O vacancy with 2 added F atoms near the amorphous HfO₂/amorphous InGa₃Zn₂O₈ interface, 1.0 Å into the a-HfO₂ from interface 1 by DFT-r2SCAN (remark: one site in one model; includes a wider rearrangement of the stack; a lower structure may be missing; not checked against measurements) => E_b (positive = bound) vs. 2 isolated interstitial F atoms 4.0 Å into a-HfO₂, E_F at the VBM of a-InGa₃Zn₂O₈ 0.34 eV, E_B (bound if positive) relative to 2 separate interstitial F atoms at 4.0 Å in a-HfO₂, for E_F = E_midgap(a-InGa₃Zn₂O₈) 2.24 eV, binding energy (positive if bound) relative to 2 separate atoms of interstitial F 4.0 Å into the amorphous HfO₂, Fermi level at the CBM of amorphous InGa₃Zn₂O₈ 2.24 eV